Computed values

orthorhombic Ga3 Ni2 Sr3 in Cmcm was studied in r2SCAN meta-GGA, where its reflectance (λ = 450 nm) equals 48 %, its reflectance (λ = 550 nm) equals 56 %, its reflectance (λ = 633 nm) equals 57 % and its reflectance (λ = 650 nm) equals 57 %. Within r2SCAN shifted to the HSE06 gap, cubic Ba4 O12 Pb1 Zr3 in Im-3m is found to have a long-wavelength refractive index of 2.05, an ε_inf of 4.21, a refractive index at 589 nm of 2.10, an Abbe's number of 32, a lowest photon energy with direct absorption coefficient α_dir ≥ 1 μm⁻¹ of 4.45 eV and a calculated excess of the optical onset over the energy gap of 0.62 eV. monoclinic Ca1 Ge3 Pt2 in C2/m was studied in r2SCAN meta-GGA, where its NN Pt–Ge separation equals 2.46 angstrom, its NN Ca–Ge separation equals 3.11 angstrom and its NN Ca–Pt separation equals 3.14 angstrom. Within r2SCAN meta-GGA, PtAu2Ga6 in Immm is found to have a NN Pt–Ga separation of 2.56 angstrom and a NN Au–Ga separation of 2.63 angstrom. tetragonal Au2 Ta1 Zn1 in P4/mmm was studied in r2SCAN meta-GGA, where its color coordinate L* equals 75, its CIELAB a* equals 8, its CIELAB b* equals 6 and its C* equals 10. Mg9AgIn2 in P4/mmm was studied in r2SCAN meta-GGA, where its average Bader charge of Mg equals 1.14 e, its average Bader charge of Ag equals -3.64 e and its average Bader charge of In equals -3.33 e. Within r2SCAN meta-GGA, tetragonal Ge2 Mg1 Pr2 in P4/mbm is found to have a bare intraband plasma frequency ħω_p of 2.49 eV, a minimum Drude plasma frequency over polarization directions of 2.25 eV, a lowest plasmon energy of 13.92 eV, a percentage of solar radiation absorbed by an opaque slab of 53 %, a luminous transmittance of a 10 nm thick film of 23 % and a hyperbolic window width of 0.00 eV. trigonal Ag1 Ce1 F6 Rb1 in P312 was studied in r2SCAN meta-GGA, where its Ce-site Vzz equals 5.84 ×10²¹ V/m², its η of the EFG at Ce equals 0.00, its F-site Vzz equals -2.46 ×10²¹ V/m² and its η of the EFG at F equals 0.58.